Q: What does optB88-vdW//rev-vdW-DF2 give for the reaction Mo(CH2CHCH2)Cp(CO)2* → MoCp(CO)2* + CH2CHCH2* on Mo(110) precovered with 4.6 NH per nm² (1.75 nm² cell) (remark: the same calculation in rev-vdW-DF2 missed its lab check on clean surfaces' barriers; the barrier may be too high, as the path starts above the reactants' lowest state; the saddle has no imaginary mode on a rigid slab; the clean surface's value is doubtful)?
A: The transition-state energy relative to that on the clean surface, both referenced to the gas phase is 0.71 eV.

Q: What does r²SCAN+rVV10//rev-vdW-DF2 give for the reaction Ru(C2H5)Cp(CO)2* → Ru(CH3CH)Cp(CO)2* + H* on Ru(10-15) precovered with 1.8 (Cp) per nm² (1.69 nm² cell) (remark: the same calculation in rev-vdW-DF2 missed its lab check on clean surfaces' barriers; the barrier may be far too high, as the path may not begin at the reactant's lowest pose; it binds differently on the clean surface)?
A: The transition-state energy relative to that on the clean surface, both referenced to the gas phase is 0.06 eV.